Computed values

## bare tetragonal SrTiO3(001), SrO-ended, ordered monolayer of the sulfonic acid C4H10O3S (R-SO3H → RSO3* + H*, R = butyl, H* on a surface anion), 4.95 molecules per nm², 3 per cell
r2SCAN+rVV10 on rev-vdW-DF2 geometries results
remark: not checked against measurements
reaction energy per molecule relative to the uncoated surface and gas-phase molecules (negative = favorable): -2.96 eV

## unmodified platinum (111), ordered monolayer of the carboxylic acid C12H24O3 (R-COOH → RCOO* + ½ H2, R = 11-hydroxyundecyl), packing density 4.28 molecules/nm², 2 per supercell
rev-vdW-DF2 results
remark: not checked against measurements
reaction energy per molecule relative to the uncoated surface and gas-phase molecules (negative = favorable): -1.19 eV
energy change per unit area on reaction of the gas with the uncoated surface (negative if energy is released): -5.1 eV/nm²
surface work function prior to functionalisation: 5.98 eV